compound & system & theory & remark & result \\
\hline
the reaction CH4* → CH3* + H* on Ir(111) precovered with 5.8 CH3C per nm² & 1.03 nm² cell & r2SCAN+rVV10//rev-vdW-DF2 & the same calculation in rev-vdW-DF2 missed its lab check on clean surfaces' barriers & intrinsic activation energy of the surface step, from the adsorbed reactant 0.88 eV; reverse E_a relative to isolated adsorbed products 0.87 eV; apparent activation energy relative to the gas-phase reactant 0.62 eV; ΔE_a,app (covered − clean), with gas-phase reference states 0.30 eV \\
*SiH3N(C(CH3)(NCH3))(CH3) → *Me-amd + *SiH3 on CoSi(100) (Co/Si-term.) & Me-amd: N,N'-dimethylacetamidinate & r2SCAN+rVV10//rev-vdW-DF2 & the same calculation in rev-vdW-DF2 missed its lab check; it probably has a faster way to split; only an estimate, as no saddle converged; the slab's lower magnetic state isn't used & intrinsic activation energy of the surface step, from the adsorbed reactant 0.12 eV; apparent activation energy relative to the gas-phase reactant -2.95 eV \\
decomposition of surface-bound SiH2OC(CH3)(CHC(CH3)(O)) to adsorbed acetylacetonate and adsorbed SiH2 on rhodium (211) & acac: acetylacetonate & rev-vdW-DF2 & this method missed its lab check; the barrier may be too low, as DFT didn't follow the whole path & intrinsic activation energy of the surface step, from the adsorbed reactant 0.83 eV \\
H2O(ads) → OH(ads) + H(ads) on Mo(110) at an O precoverage of 10.7 nm⁻² & 1.12 nm² of surface per periodic cell & RPBE//rev-vdW-DF2 & the layer rearranges into a lower form than its reference; the layer has a lower arrangement that the search missed; counts from the reactant's rearranged layer & intrinsic activation energy of the surface step, from the adsorbed reactant 0.85 eV; reverse E_a relative to isolated adsorbed products 1.64 eV \\
chlorine loss from adsorbed SiBr2Cl2 (SiBr2Cl2* → SiBr2Cl* + Cl*) on the Mo/Si-terminated (110) slab of tetragonal MoSi2 & - & rev-vdW-DF2 & this method missed its lab check; the barrier may be too low, as DFT didn't follow the whole path & intrinsic activation energy of the surface step, from the adsorbed reactant 0.37 eV; apparent activation energy relative to the gas-phase reactant -1.91 eV \\
the reaction Al(Cp)* → Al* + (Cp)* on Al/Ni-terminated NiAl(110) & - & optB88-vdW//rev-vdW-DF2 & the same calculation in rev-vdW-DF2 missed its lab check & intrinsic activation energy of the surface step, from the adsorbed reactant 1.68 eV; apparent activation energy relative to the gas-phase reactant -0.61 eV \\
H-transfer step from adsorbed CH3C(C)C to the Ni(111) surface, CH3C(C)C* → CH2C(C)C* + H* & - & r2SCAN+rVV10//rev-vdW-DF2 & the same calculation in rev-vdW-DF2 missed its lab check & intrinsic activation energy of the surface step, from the adsorbed reactant 1.41 eV \\
CH3C(C)C(CC)CHCHCC* → CH3C(C)C(C)CHCHCC* + C* on Ru(0001) & - & RPBE//rev-vdW-DF2 & - & intrinsic activation energy of the surface step, from the adsorbed reactant 0.55 eV \\
surface reaction CH3CH* → CH2CH* + H* on the Si-terminated MnP-type RhSi(011) surface (axes b < a < c) & - & optB88-vdW//rev-vdW-DF2 & the same calculation in rev-vdW-DF2 missed its lab check & intrinsic activation energy of the surface step, from the adsorbed reactant 0.94 eV \\
CH3C(N)NC(CH2)CH2(ads) → CH2C(CH2)NC(CH2)N(ads) + H(ads) on Ni-terminated δ-Ni2Si(100) (axes b < a < c) & - & RPBE//rev-vdW-DF2 & - & intrinsic activation energy of the surface step, from the adsorbed reactant 1.52 eV \\
Mo(NH)F4(ad) → Mo(HF)NF3(ad) step on the Mo/N termination of β-Mo2N(001) & - & r2SCAN+rVV10//rev-vdW-DF2 & the same calculation in rev-vdW-DF2 missed its lab check & intrinsic activation energy of the surface step, from the adsorbed reactant 1.23 eV \\
Al–CH3CH(CH2)CH3 bond cleavage in Al(CH3CH(CH2)CH3)* to give Al* + CH3CH(CH2)CH3* on the Al-terminated (100) surface of RuAl & - & r2SCAN+rVV10//rev-vdW-DF2 & the same calculation in rev-vdW-DF2 missed its lab check & intrinsic activation energy of the surface step, from the adsorbed reactant 0.36 eV \\
cleavage of chlorine from surface-bound SiCl2CH3, with SiClCH3 and Cl both staying adsorbed, on NbSi2(10-12) terminated by silicon & - & rev-vdW-DF2 & this method missed its lab check & intrinsic activation energy of the surface step, from the adsorbed reactant 0.15 eV \\
the reaction CHNH2* → CNH2* + H* on Si-terminated PtSi(011) (axes b < a < c) & - & rev-vdW-DF2 & this method missed its lab check & intrinsic activation energy of the surface step, from the adsorbed reactant 1.65 eV \\
the reaction Ir(Me-amd)* → Ir* + Me-amd* on Al/Ir-terminated IrAl(110) & Me-amd: N,N'-dimethylacetamidinate & r2SCAN+rVV10//rev-vdW-DF2 & the same calculation in rev-vdW-DF2 missed its lab check & intrinsic activation energy of the surface step, from the adsorbed reactant 0.36 eV \\
the reaction CH3CHOH* → CH2CHOH* + H* on W(110) & - & optB88-vdW//rev-vdW-DF2 & the same calculation in rev-vdW-DF2 missed its lab check & intrinsic activation energy of the surface step, from the adsorbed reactant 0.47 eV \\
H-transfer step from adsorbed CHNH to the Co(0001) surface, CHNH* → HCN* + H* & - & RPBE//rev-vdW-DF2 & - & intrinsic activation energy of the surface step, from the adsorbed reactant 1.17 eV \\
the reaction cyclo[C(CH2CH3)(SiCl2)CHCHCHCH]* → cyclo[C(CH2CH3)(SiCl)CHCHCHCH]* + Cl* on Si-terminated IrSi(011) (axes b < a < c) & - & RPBE//rev-vdW-DF2 & - & intrinsic activation energy of the surface step, from the adsorbed reactant 0.32 eV \\
cleavage of hydrogen from surface-bound CH2C(CH2)NH2, with CH2C(CH2)NH and H both staying adsorbed, on CoSi2(111) terminated by silicon & - & r2SCAN+rVV10//rev-vdW-DF2 & the same calculation in rev-vdW-DF2 missed its lab check & intrinsic activation energy of the surface step, from the adsorbed reactant 0.95 eV \\
F-transfer step from adsorbed CF2C(O)CHC(CF)O to the Cu(111) surface, CF2C(O)CHC(CF)O* → CC(O)CHC(CF2)O* + F* & - & r2SCAN+rVV10//rev-vdW-DF2 & the same calculation in rev-vdW-DF2 missed its lab check & intrinsic activation energy of the surface step, from the adsorbed reactant 0.60 eV \\
reaction SiN(C(CH3)(NCH3))(CH3)* → Me-amd* + Si* on Ru/Si-terminated CsCl-type RuSi(110) & Me-amd: N,N'-dimethylacetamidinate & optB88-vdW//rev-vdW-DF2 & the same calculation in rev-vdW-DF2 missed its lab check; the barrier may be far too high, as the path may not begin at the reactant's lowest pose & intrinsic activation energy of the surface step, from the adsorbed reactant 0.38 eV \\
reaction CNH* → NH* + C* on N-terminated ε-TaN(10-11) & - & rev-vdW-DF2 & this method missed its lab check & intrinsic activation energy of the surface step, from the adsorbed reactant 1.44 eV \\
SiH3(ads) → SiH2(ads) + H(ads) on Ti5Si3(0001) with mixed Si/Ti termination & - & rev-vdW-DF2 & this method missed its lab check; the program warned about an electronic state & intrinsic activation energy of the surface step, from the adsorbed reactant 0.56 eV \\
elementary step CH3CHCH3* → CH3CCH3* + H* on the Al-terminated (110) surface of γ-TiAl & - & rev-vdW-DF2 & this method missed its lab check & intrinsic activation energy of the surface step, from the adsorbed reactant 1.13 eV \\
the reaction Ni(dmap)* → Ni(CH3N(CH3)CHCH(CH3)O)* + H* on Si-terminated NiSi2(111) & dmap: 1-dimethylamino-2-propoxide & optB88-vdW//rev-vdW-DF2 & the same calculation in rev-vdW-DF2 missed its lab check; the barrier may be too low, as DFT didn't follow the whole path & intrinsic activation energy of the surface step, from the adsorbed reactant 1.91 eV \\
reaction Al(acac)(CH3)2* → Al(acac)(CH3)* + CH3* on Al-terminated θ-CuAl2(001) & acac: acetylacetonate & rev-vdW-DF2 & this method missed its lab check & intrinsic activation energy of the surface step, from the adsorbed reactant 0.46 eV; apparent activation energy relative to the gas-phase reactant -1.49 eV \\
*SiI3OH → *SiI3 + *OH on the Si-terminated (110) facet of Mo3Si & - & RPBE//rev-vdW-DF2 & DFT didn't follow the whole path & intrinsic activation energy of the surface step, from the adsorbed reactant 1.35 eV; apparent activation energy relative to the gas-phase reactant 0.60 eV \\
cleavage of bromine from surface-bound AlBr3, with AlBr2 and Br both staying adsorbed, on Al3Ti(110) terminated by aluminum & - & optB88-vdW//rev-vdW-DF2 & the same calculation in rev-vdW-DF2 missed its lab check & intrinsic activation energy of the surface step, from the adsorbed reactant 0.11 eV; apparent activation energy relative to the gas-phase reactant -2.07 eV \\
the reaction SiH3OCH3* → SiH2OCH3* + H* on Si-terminated TaSi2(10-12) & - & RPBE//rev-vdW-DF2 & - & intrinsic activation energy of the surface step, from the adsorbed reactant 0.07 eV; apparent activation energy relative to the gas-phase reactant -0.16 eV \\